Computed values

| formula | case | functional | remark | activation barrier relative to the adsorbed reactants [eV] |
|---|---|---|---|---|
| NH$_2$/NH-terminated β-Si$_3$N$_4$(0001) (6.0 NH$_2$/nm², 6.0 NH/nm²) | etch step (*N)2(*NH)SiF + HF(g) → (*N)2SiF2···*NH2 (HF adding across the Si-N back bond (to *NH); biaxially strained by -4%), 1.38 nm² cell | rev-vdW-DF2//r2SCAN+rVV10 | r2SCAN+rVV10 missed its lab check on barriers; a lower path may exist | 1.68 |